Simulation summary

r2SCAN gives Au₃Cu₃Sn₂ (space group No. 187) (biaxially strained by -1% in the (0001) plane) an electronic DOS in a window of about ±0.2 eV centered on the Fermi energy of 0.251 states/eV per atom and a ⟨σ∥⟩ (tension positive) of -0.814 GPa.